Simulation summary

Calculations on a (110) slab of Cu₂O₃ (copper sesquioxide) (Fdd2) (14.9 Å film) with LDA yield an electron affinity of 7.4 eV.